According to optB88-vdW//r2SCAN+rVV10, the reaction HfCl4 → HfCl3* + Cl* on amorphous HfO2 with 6.7×10¹⁴ OH/cm² (1.19 nm² supercell) (remark: not checked against measurements; one patch of a glass that a learned potential made) has a reaction energy (from the separated reactants to the adsorbed products) of -2.37 eV. At the r2SCAN+rVV10 level, W_4 on hydroxylated α-Al2O3(0001) (15.3 bridging OH nm⁻²) (minimum-energy piled-up or vertical arrangement) (remark: may include a change of the surface itself) shows a shortest W-W distance within the cluster of 2.32 Å, a shortest distance to a surface O atom of 2.17 Å, a net Bader charge on the cluster of 0.17 e, a net Hirshfeld spin moment on the cluster of 1.8 μB and an adhesion energy against the free cluster frozen in this shape (positive if bound) of 3.14 eV. At the PBE0-D3(BJ)//ωB97X-D3(BJ) level, the gas-phase dissociative electron attachment e⁻ + Al(nBu)Cl2 → AlCl2⁻ + nBu (remark: not checked against measurements) shows a thermochemical threshold energy at 0 K of 1.07 eV. At the r2SCAN+rVV10 level, one Y atom on ideal, vacancy-free freestanding monolayer graphene (at the relaxed adatom position) shows a Bader charge of Y of 1.02 e and a shortest Y-C distance of 2.56 Å.